DFT results

## LiH$_2$At (space group Cmcm)
HSE06 results
calculated VBM–CBM gap: 5.13 eV

## LiLa$_4$CoO$_8$ (space group Cmmm)
HSE06 results
calculated VBM–CBM gap: 3.40 eV